Calculations on polar orthorhombic (Pca21) Hf0.5Zr0.5O2 with Ca on 6.25% of the cation sites and Ta on 12.5% of the cation sites (stress-free, one quasi-random Hf13Zr13Ta4Ca2O64 cell, lowest unconstrained path found for polarization reversal in 32 formula units) with DFT (LDA) (remark: not checked against measurements) yield a polarization switching barrier of 32.9 meV per formula unit.

Calculations on the recoil ejection of Mg from the surface of hydroxylated MgO(111), with 13.1 bridging OH per nm² (kick along the outward normal to the Mg atom, which has 6 Mg-O bonds to the surface and lies 2.02 Å below the highest atom, 0.91 nm² cell at 0 K, one trajectory after a recoil of 22.13 eV) with r²SCAN molecular dynamics yield a net potential-energy increase ΔE_p after 33.73 fs of 11.28 eV, a net potential-energy increase ΔE_p after 40.17 fs of 12.27 eV, a net potential-energy increase ΔE_p after 48.38 fs of 13.67 eV, a net potential-energy increase ΔE_p after 55.83 fs of 14.88 eV, a net potential-energy increase ΔE_p after 66.33 fs of 16.44 eV and a net potential-energy increase ΔE_p after 75.33 fs of 17.23 eV.

Calculations on a complex of a native oxygen interstitial and tantalum at the zirconium position in monoclinic O2Zr (charge -1) with DFT-r2SCAN (remark: such values missed their lab check, which had only other elements) yield an initial-state shift in Zr 3d core-electron binding energy (ΔCEBE) from its perfect-crystal value, for a single atom 2.6 Å from the defect center of -0.15 eV and an initial-state shift in Zr 3d core-electron binding energy (ΔCEBE) from its perfect-crystal value, for a single atom 2.7 Å from the defect center of 0.13 eV.

With r²SCAN+rVV10//rev-vdW-DF2, we obtain for the reaction CuI* → Cu* + I* on Al-terminated θ-CuAl2(001) precovered with 3.4 CH3CH(CH2)CH3 per nm² (1.46 nm² cell) (remark: this method puts whole depositions too far uphill; the surface itself rearranges) a reaction energy at infinite separation of the adsorbed species of -0.30 eV.

Calculations on a nickel interstitial defect in α-Al2O3 (R-3c, no. 167) (charge +2, spin 1, about S6 symmetry, nucleus: Al with 6 O at 1.83 to 2.03 Å, 3.69 Å from the atom with the most spin, mean of 6 alike) with DD-PBE0 on HSE06 geometries (remark: the isotropic part lacks core polarization) yield an isotropic hyperfine parameter a for ²⁷Al of 1.51 MHz and a b(²⁷Al) = (A_∥ − A_iso)/2 of 0.53 MHz.

With r²SCAN on r²SCAN+rVV10 geometries, we obtain for a surface Hf atom (bonded to 5 O and N, and to O of the adsorbate; 1.2 Å below the adsorbate-free surface's top heavy atom) beside reacted CoCp(CO)2 (turned into C7H7CoNO2 (with NH2 from the slab, on Hf)) on aminated m-HfO2(001) surface with bridging NH2 and bridging OH coverages of 3.8 and 3.8 nm⁻², respectively (coverage 0.95 per nm²) (remark: the surface is metastable, as it has a lower form; other products may be lower; less sure, as electrons probably drifted into a level that the hole pulls down) a Bader charge on core-ionised Hf, counting the hole's positive charge of 2.75 e.

With ωB97M-V//ωB97X-D3(BJ) (ωB97X-V for some structures), we obtain for the gas-phase ligand-exchange reaction Co(CH2CHCH2)(CO)3 + SiCl4 → CoCl(CO)3 + SiCl3CH2CHCH2 (remark: not checked against measurements) a ΔH_TS (298 K, singlet, step 2 of 2, vs. separated reactants) of 159.4 kJ mol⁻¹.

With ωB97X-D3(BJ), we obtain for gaseous AsH(OiPr)2⁻ (doublet, anion of: diisopropoxyarsine) a zero point energy (ZPE) of 5.495 eV.

Calculations on an O atom (neighbours Zn at 1.92 Å (which has 4 O), Zn at 2.00 Å (4 O), In at 2.21 Å (5 O), In at 2.23 Å (6 O)) in low-density a-InGaZnO4 (ρ = 5.24 g/cm³) (defect-free, quenched sample 5, 1 eV broadening, energy scale calibrated to ZnO's measured peak) with r²SCAN with a full core hole (remark: such values missed their lab check; a learned potential made the glass) yield a photon energy at which the O K-edge absorption cross section first reaches 0.25 Mb of 532.23 eV, an O K-edge absorption centroid position in the 528–548 eV window of 538.52 eV, a photon energy of the 1st of 2 absorption maxima at the oxygen K edge of 534.0 eV and an O K-edge photoabsorption peak location (no. 2 of 2) of 538.7 eV.

With r²SCAN+rVV10, we obtain for CoCp(CO)2 adsorbed on a free monolayer of WSe2 (coverage 0.66 per nm², intact) a surface preparation energy (distortion to the adsorption geometry) of 0.00 eV, an adsorbate strain energy (distortion/interaction analysis) of 0.00 eV, an interaction energy between the deformed adsorbate and the deformed surface of -0.52 eV and an E_c^nl contribution to E_ads of -0.39 eV.

Calculations on the aqueous cleavage of the Si-O bond of Si(OSiH3)F2-OSiH3 (a cluster model of SiO2) by HF2⁻ (2 further explicit waters, etchant at 1 mol/L, associative path) with LC-ωPBE-D3(BJ)/SMD//B3LYP-D4 (remark: this method missed its lab check) yield a G(reactant complex) − G(separated reactants) at 25 °C of 27.4 kJ mol⁻¹, a Gibbs energy of activation Δ‡G for TS1 measured from the isolated reactants (formation of the Si-F bond, 25 °C) of 30.5 kJ mol⁻¹, a relative Gibbs energy of intermediate 1 (adduct, 25 °C, separated reactants = 0) of 7.6 kJ mol⁻¹, a Gibbs energy change from the separated reactants to transition state 2 (formation of the Si–F bond accompanied by hydrogen transfer) at 25 °C of 36.8 kJ mol⁻¹, a G(INT2, adduct) − G(separated reactants) at 25 °C of 29.8 kJ mol⁻¹ and an Int3 adduct free energy vs. free reactants (25 °C) of 3.8 kJ mol⁻¹.

Calculations on a single Sn adatom on bare WC(0001), ending in W (unreacted with the surface) with r²SCAN+rVV10 (remark: this method missed its lab check) yield an adsorption energy relative to the isolated gas-phase atom (positive = exothermic) of 4.20 eV.

Calculations on a complex of silicon at the boron position and aluminum at the boron position in h-BN (at the measured lattice, charge 0, spin 1/2, about C1 symmetry, nucleus: N with 2 B at 1.43 to 1.44 Å and 1 Si at 1.71 Å, 1.71 Å from the atom with the most spin) with r²SCAN on HSE06 geometries (remark: in a test radical the isotropic part was over 25% off the all-electron value) yield an isotropic part of the nitrogen-14 hyperfine tensor of 20.1 MHz and a ¹⁴N dipolar HFCC A_dip (A∥ = A_iso + 2A_dip) of 2.92 MHz.

Calculations on gaseous Sn(tBu)(NMe2) (name: (tert-butyl)(dimethylamido)tin) with G0W0@ωB97X-D3(BJ)//ωB97X-D3(BJ) (remark: not checked against measurements) yield a binding energy of occupied level 14, counted from the highest, with levels of like energy grouped of 20.0 eV, a binding energy of occupied level 15, counted from the highest, with levels of like energy grouped of 22.1 eV, a binding energy of occupied level 16, counted from the highest, with levels of like energy grouped of 22.7 eV, a binding energy of occupied level 17, counted from the highest, with levels of like energy grouped of 24.9 eV and a binding energy of occupied level 18, counted from the highest, with levels of like energy grouped of 27.1 eV.

With non-spin-polarized r²SCAN+rVV10//rev-vdW-DF2, we obtain for the reaction HfH(cyclo[CCHCHCHCH])(NH)Cl* → Hf(cyclo[CCHCHCHCH])(NH)Cl* + H* on HfN(100) (remark: the same calculation in rev-vdW-DF2 missed its lab check; these minima needn't be the lowest) an E_a (forward, from the last local minimum before the TS) of 0.630 eV and a barrier of the reverse reaction from the nearest minimum on the product side of the transition state of 0.042 eV.

With r²SCAN+rVV10, we obtain for the band of the rock of CH3 bonded to Si (the 2nd highest in wavenumber of 3 such; one mode per cell) at the reacting site before the step O-H* + HfCl4 → O-HfCl3* + HCl on alpha-cristobalite SiO2(101) with mixed OSiMe3/OH termination (2.4 and 2.4 groups/nm², respectively) (1.6 nm² cell) (remark: not checked against measurements; one of several forms of this termination; less sure, as it couples to atoms that were held) a per-cell infrared absorption intensity for light polarized normal to the surface of 0.7 km/mol.

Calculations on a free-standing (100) slab of antipolar orthorhombic (Pbca) Hf0.5Zr0.5O2 with 6 cation layers (indexed on a 10.0 × 5.2 × 5.1 Å cell, Hf and Zr in alternate planes, bare) with one-shot HSE06 on r²SCAN+rVV10 orbitals and geometries (remark: not checked against measurements; it may have no barrier to the lower form; only metastable) yield a surface energy (mean of both faces) of 1.85 J/m² and an E − E(bulk monoclinic P21/c) of 564.7 meV per cation.

Calculations on a complex of boron at the silicon position and boron at the carbon position in 4H-CSi (4H polytype, charge 0, Cs symmetry, atom: the defect's B nearest to Si, with 3 Si as neighbours) with DFT-r2SCAN yield an on-site force constant along the stiffest axis (all other atoms fixed) of 26.7 eV/Å², an on-site force constant along the intermediate principal axis (all other atoms fixed) of 26.0 eV/Å² and a minimum principal value of the onsite force-constant tensor Φ_ii (all other atoms clamped) of 6.68 eV/Å².

Calculations on Sb impurity in CNb (Fm-3m, no. 225) (rich limits set by the pure elements or spontaneous vacancies, ignoring other compounds) with optB86b-vdW on r²SCAN geometries (remark: the same calculation in r2SCAN missed its lab check; this route is in doubt) yield a Q (V_Nb mechanism, equilibrium, Nb-rich, from the most stable site) of 8.32 eV, an equilibrium E_a for C-vacancy-assisted diffusion from the ground-state site, Nb-rich of 5.22 eV, an equilibrium E_a for Nb-vacancy-assisted diffusion from the ground-state site, C-rich of 8.20 eV and a Q (V_C mechanism, equilibrium, C-rich, from the most stable site) of 5.60 eV.

Calculations on vacancy-assisted diffusion of substitutional carbon on oxygen sites in wurtzite BeO (P6_3mc, no. 186) (path: the lowest for long-range travel within one plane, charge -2) with DFT-r2SCAN (remark: a rival form or path lies close; not checked against measurements) yield a pressure derivative of the migration barrier, dE_m/dP of 6.2 Å^3, a strain derivative of the migration barrier for biaxial strain in the (001) plane (tensile positive) of -160 meV/%, a minimum strain derivative of the migration barrier over orientations, uniaxial stress along [100] (tensile strain positive) of -146 meV/% and a (∂E_m/∂ε)_max over orientations, uniaxial stress along [100], tension positive of 3 meV/%.

Calculations on a shorted capacitor of polar (Pca21) ZrO2 (001) between Si-ended CoSi2(001) electrodes (8 cation planes thick, fluorite-type CoSi2 strained to fit the film, abrupt single-domain model, polarization counted from cubic fluorite) with LDA on r²SCAN+rVV10 geometries (remark: not checked against measurements) yield an E_z in the film (+z along the out-of-plane polarization) of 0.4 MV/cm.

Calculations on Hf impurity in NNb2 (P-31m, no. 162) (rich limits set by the pure elements or spontaneous vacancies, ignoring other compounds) with PBEsol on r²SCAN geometries (remark: the same calculation in r2SCAN missed its lab check) yield a Q (V_Nb mechanism, equilibrium, Nb-rich, from the most stable site) of 6.38 eV and an equilibrium E_a for Nb-vacancy-assisted diffusion from the ground-state site, N-rich of 4.77 eV.

With HISS, we obtain for Mg on C's site next to a vacancy of C in C (Fd-3m) (net spin 2 μB at charge -2 and 1 μB at charge -3) (remark: an unsure charge correction; from an extrapolated curve; such barriers missed their lab check, and real ones can be far lower) a classical barrier to electron trapping by the defect in charge state -2, from configuration-coordinate curves of 2.15 eV.

With rev-vdW-DF2, we obtain for the transfer of one chlorine atom from SiCl2* to the surface, leaving SiCl*, on O-modified CoSi(100) (Co/Si-terminated, 10.2 preadsorbed O/nm²) (1.17 nm² cell) (remark: not checked against measurements; the surface itself rearranges; the layer rearranges into a lower form than its reference; an adsorbed state may be short-lived; may include a further rebuilding of the surface) a reaction energy at infinite separation of the adsorbed species of -0.09 eV.